According to r²SCAN+rVV10, Rb8PaO6 in R-3, rhombohedral has an electrons outside the atoms per formula unit of 0.11.